Computed values

1. Ba$_{4}$Co$_{2}$AuZn (P$\bar{6}$m2): DFT-r2SCAN magnetic moment 0.38 μB per atom
2. NbNO2F6 (C2/m), at 1 GPa: DD-PBE0 theoretical band gap 9.18 eV
3. Si$_{2}$Te$_{3}$ (P$\bar{3}$1m), [1$\bar{1}$00]–[11$\bar{2}$0] shear strain: +1.5%: rev-vdW-DF2 density of states within about 0.2 eV of the Fermi level 0.355 states/eV per atom, energy relative to the unstrained cell 0.512 meV/atom, shear stress 0.368 GPa
4. Pb$_{2}$SnS$_{3}$ (Pmmn): SOGGA volume 24.6 Å³ per atom
5. MgLa3O (Pmmm): HISS elastic Debye temperature 247.5 K
6. wurtzite CdO (P63mc), +2% uniaxial strain along [11-20], other dimensions held: AM05 energy relative to the unstrained cell 2.742 meV/atom, uniaxial stress, positive in tension 2.675 GPa
7. Sc$_{3}$Ir$_{2}$Zn (P4/mmm), using the Sc$_{3}$Co$_{2}$Zn cell parameters: PET-OMat-S (machine-learned potential) bulk modulus 158 GPa
8. Mo$_{3}$Fe (Pm$\bar{3}$n): DFT-PBEsol magnetic moment 0.51 μB per atom